First-principles data

We ran DFT (r2SCAN) on Rb2K2BeP2 (R3m, no. 160) and found that its hole mass (harmonic mean over directions) is 2.310 m_e, its highest zone-centre vibration of the computed cell is 867.4 cm⁻¹ and its energy of mixing from Rb4BeP2 and K4BeP2 in the R-3m structure is 7.098 meV/atom. When Al2CS (I-42d, no. 122) is calculated with rMGGAC (remark: doubtful), the hole mass (harmonic mean over directions) is 0.564 m_e. We ran DFT-PBEsol on Sc4Se3O4 (Amm2) (remark: doubtful: the gap is so narrow that the bands may be inverted) and found that its hole mass (harmonic mean over directions) is 0.096 m_e. When CsCu2BiCl6 (R-3) is calculated with DFT (r2SCAN) (remark: doubtful), the hole mass (harmonic mean over directions) is 3.296 m_e.